Calculated properties

Within DFT (r2SCAN), ReWS₃Se (P3m1) is found to have a net spin moment of 0.13 μ_B/atom.

rock-salt AgCl (Fm-3m) (+3% shear strain between [001] and [110]) was studied in GFN1-xTB (tight binding), where its elastic strain energy equals 0.155 meV/atom and its σ_shear equals 0.079 GPa.

Within PBE+D3(BJ), AlB₅N₅P (P3m1) (P = 4 GPa) is found to have a volume change of -8.389 %.

HfNb₂N₃ (C2/m) was studied in PET-MAD-S 1.6 (machine-learned potential), where its min. optical phonon freq. at Γ (imag. as negative) equals -130.6 cm⁻¹.